lithium rhenium oxide (LiRe4O12) in No. 139 by r²SCAN -> occupied O p-band center -5.24 eV
yttrium bismuth chloride (YBiCl6) in No. 174 by r2SCAN+rVV10 -> atomic volume 24.2 Å³ per atom
ArCrI3 in P63/mmc by PBE -> density ρ 3.18 g/cm³, E_hull (compound itself excluded from the hull) 4 meV/atom, energy of cohesion 1.96 eV atom⁻¹
lithium cadmium tin sulfide (Li2CdSnS4) in No. 31 by PBE -> magnetization M 0.00 μ_B/atom